Computed values

Crystal, Symmetry, Case, Functional, Result
CdBa₂As₂, "Cmc2₁, No. 36", (100) slab, "HSE06, as a correction to r2SCAN+rVV10", ionisation energy by HSE06 3.66 eV; electron affinity by HSE06 2.48 eV
SnCdCu₂Te₂S₂, "C2, No. 5", -, r2SCAN+rVV10, magnetic moment 0.00 μB/atom